| Compound | Space group | System | Method | Net spin moment of the cell [μB] | Largest spin moment on one atom [μB] |
|---|---|---|---|---|---|
| LaZr$_2$NiN$_4$ | Cmcm | Co$_\text{Ni}$, site fraction 1/4 | HSE03 | 5.726 | 2.205 |